Compound	Symmetry	Case	Method	Remark	Result
VPd3	Pm-3m	Bi substituting for V, 1 in 8	HSE06	not the ground state; doubtful: the run may have ended in a false, metastable or unconverged electronic or spin state	density of states within about 0.4 eV of the Fermi level 0.396 states/eV per atom; spin polarisation near the Fermi level 28.97 %; net spin moment of the cell 12.45 μB; largest spin moment on one atom 2.045 μB
ordered InTe0.5S0.5	R3m, #160	-	rVV10	without LO-TO splitting	highest zone-center phonon 219 cm-1
N3Nb2	Pnma, #62	-	HSE06	-	density of states within about 0.4 eV of the Fermi level 0.183 states/eV per atom
N3Sc2Ti	I4/mmm, #139	P at the N position (next to 5 Sc and 1 Ti), 1 of 15 replaced	r2SCAN	-	density of states within about 0.4 eV of the Fermi level 0.238 states/eV per atom
GeV(001) surface	P213, #198	4.8 Å slab	WC	-	work function 4.03 eV
ordered SnS1.5Se0.5	P-1, #2	isolated sheet, 2 layers thick	HSE06+D3	-	cleavage energy 0.21 J/m2
Ti5Ru6Al	Immm	neutral Ti-on-Ru antisite (next to 2 Al and 6 Ti), 24-atom cell, from the pure elements	r2SCAN	-	formation energy 2.18 eV
AlPd4Sr2Zn3	P-4m2, #115	-	r²SCAN+rVV10	-	density of states within about 0.4 eV of the Fermi level 0.346 states/eV per atom